1. GeSb2Se4 [R3m, no. 160]: r²SCAN+rVV10 (remark: doubtful: it includes the strain energy of another functional's geometry) energy relative to the I-4m2 phase -70.41 meV atom⁻¹
2. Al12As9SbP2 [Pm, no. 6]: CHGNet 0.3.0 (machine-learned potential) average volume per atom 23.4 Å^3/atom
3. HfWTi2O8 [Cmmm]: HSEsol calculated band-gap energy 0.00 eV
4. ordered ZnS0.5Se0.5 [P-4m2, no. 115]: PET-MAD-S 1.6 (machine-learned potential) average volume per atom 21.1 Å^3/atom
5. Ga3AlN2Sb2 [Cmm2]: DFT (PBEsol) average volume per atom 18.4 Å^3/atom
6. AlGa2N3 [Cc, no. 9], uniaxial strain ∥ [100]: -0.5%: DFT (PBEsol) longest Ga–neighbour distance in the first coordination sphere 1.954 Å, mean strain normal to the load axis 0.125 %
7. InAlN2 [P-6m2]: DFT (PBE) average volume per atom 12.9 Å^3/atom
8. Bi2RuAlO6 [P4/mmm, no. 123], at the lattice parameters of Bi2RuFeO6: r2SCAN meta-GGA D(E) averaged from about 0.2 eV below to about 0.2 eV above EF 0.380 states/eV per atom